DFT results

| Compound | Symmetry | Case | Theory | Theoretical band gap [eV] | measured |
|---|---|---|---|---|---|
| Cd3Se2Te | Pmm2 | - | M05 | 2.39 | - |
| zinc monoxide | F-43m | - | DD-RSH-CAM | 3.76 | band gap 3.27 eV (zinc blende) |
| LuSeF | P-6m2 | - | WC | 1.57 | - |
| Ir2PtNi | I-4m2 | +0.75% biaxial strain in the (001) plane | AM05 | 0.00 | - |
| zirconium oxide | P42/nmc | - | PBEsol0 | 6.40 | band gap 5.8 eV (tetragonal) |
| rubidium bisulfide | Cmcm | at a pressure of 6 GPa | AM05 | 2.84 | - |
| SnSr2 | Fm-3m | - | PBEsol | 0.42 | - |
| TlCu2BSe4 | I-4 | - | SOGGA11-X | 2.60 | - |
| Sn4SrSe5 | Immm | -3% [010] uniaxial strain | HSE06 | 0.36 | - |
| RbCN | Cc | constrained to the KCN lattice | PBE0 | 7.39 | - |
| Li5KH4At2 | C222 | - | r²SCAN | 3.71 | - |
| HgZn2CdSeTe3 | Cm | - | PBEsol | 0.28 | - |
| CaLi2SiS4 | I-42m | - | HSE06 | 3.73 | - |
| PbMg2S3 | P-3m1 | - | WC | 1.20 | - |
| ordered Mg0.6Cd0.4Se | I-4m2 | - | vdW-DF-cx | 1.48 | - |
| NaKSbH | P3m1 | - | PBEsol | 0.84 | - |
| GaAl3PNAs2 | Cm | - | PBEsol | 0.00 | - |
| AlYSc3N5 | I4mm | - | LDA | 0.00 | - |
| stannite CdCu2GeTe4 | - | constrained to the Cu2CdSnTe4 lattice | HSE06 | 0.49 | - |
| ZnLiNaSeS | Cm | - | evGW0@r²SCAN | 3.38 | - |
| MoBr6 | P-31m | - | HSE06+D3(BJ) | 0.71 | - |
| Mg6Hf2ZrIn3 | C2/m | at 6 GPa | SCAN+rVV10 | 0.00 | - |
| Ti2Mo2GeSi | P4mm | on the lattice of Ti2V2GeSi | HSE06 | 0.00 | - |
| CrTa5 | P-3m1 | - | r²SCAN | 0.00 | - |